formula  symmetry  case  method  remark  result
InGaAlP3  P3m1  (0001) plane strained biaxially by +1.5%  PBEsol  -  energy relative to the unstrained structure 4.857 meV atom⁻¹; average in-plane normal stress (+ tensile, − compressive) 2.374 GPa
Be2SeS  Cmmm  -  TM  -  electron band mass 0.45 m_0
Hf2SnSiO8  Cmm2  -  r²SCAN  without LO-TO splitting  highest Γ-point phonon frequency 828 cm^-1
Ti3RuCu4  P4/mmm  -  PBEsol  -  transverse wave speed c_T in a polycrystalline solid 3.129 km/s; Debye temperature from elastic constants 440.9 K
Ag2InAlS2Se2  P1  -  MACE-MPA-0 (machine-learned potential)  -  lowest optical phonon frequency at Γ (imaginary shown as negative) 31.92 cm^-1
Ta3WO6  R3  -  r²SCAN  -  electronic DOS in a window of about ±0.4 eV centered on the Fermi energy 0.523 states/eV per atom; highest Γ-point phonon frequency of the simulation cell 602.4 cm^-1
BaRhIrSn2  I-4m2  -  r²SCAN+rVV10+SOC  -  volume per atom 23.7 Å^3/atom
Sc6Sb2PS3  C2/m  -  PET-OMAD-S (machine-learned potential)  -  bulk modulus B 85 GPa